DFT results

The (100) facet of ClO2SbSr [Cmcm] (8.5 Å film) was studied in r²SCAN, where its ionization potential equals 6.0 eV.